Calculated properties

1. Bi2SeS2 (Immm, orthorhombic): r²SCAN+rVV10 avg. Bader vol. (Bi) 22.6 Å³, avg. Bader vol. (Se) 38.1 Å³, avg. Bader vol. (S) 30.9 Å³
2. germanium arsenide (R3m, rhombohedral): r²SCAN+rVV10 avg. Bader vol. (Ge) 20.1 Å³, avg. Bader vol. (As) 28.2 Å³
3. Yb2Co12P7 (P-6, hexagonal): r2SCAN meta-GGA avg. Bader vol. (Yb) 13.0 Å³, avg. Bader vol. (Co) 10.3 Å³, avg. Bader vol. (P) 13.8 Å³
4. praseodymium tetraboride (P4/mbm, tetragonal): r2SCAN meta-GGA avg. Bader vol. (Pr) 18.1 Å³, avg. Bader vol. (B) 9.2 Å³
5. Ti4SiC2Sb (P-6m2): r2SCAN meta-GGA avg. Bader vol. (Ti) 9.4 Å³, avg. Bader vol. (Si) 21.5 Å³, avg. Bader vol. (C) 13.5 Å³, avg. Bader vol. (Sb) 24.9 Å³
6. Ca2LaAu3 (Cmmm): r2SCAN meta-GGA avg. Bader vol. (Ca) 14.1 Å³, avg. Bader vol. (La) 21.9 Å³, avg. Bader vol. (Au) 32.6 Å³
7. NaYCu2Sb2 (P-3m1, trigonal): r2SCAN meta-GGA avg. Bader vol. (Na) 10.2 Å³, avg. Bader vol. (Y) 16.0 Å³, avg. Bader vol. (Cu) 19.0 Å³, avg. Bader vol. (Sb) 37.0 Å³
8. alpha-MnMoO4 (C2/m): r²SCAN+U avg. Bader vol. (Mn) 10.0 Å³, avg. Bader vol. (Mo) 11.0 Å³, avg. Bader vol. (O) 16.2 Å³